DFT results

## ordered Ta0.5Nb0.5Al3 in #65
PET-OMAD-S (machine-learned potential) results
G_Hill: 86.27 GPa
Hill-averaged Young's modulus: 209.1 GPa
largest normal-mode wavenumber at the simulation cell's Brillouin-zone center: 381.0 cm-1
E_mix (ref. TaAl3 and NbAl3, both I4/mmm): -0.814 meV atom⁻¹
ν_H: 0.212
isotropic aggregate V_P: 6.383 km s⁻¹

## Al2AgTi in #119
PET-OMat-S (machine-learned potential) results
G_Hill: 37.67 GPa
Hill-averaged Young's modulus: 100.5 GPa
c11: 140.4 GPa
c12: 88.98 GPa
c13: 83.37 GPa
c33: 118.7 GPa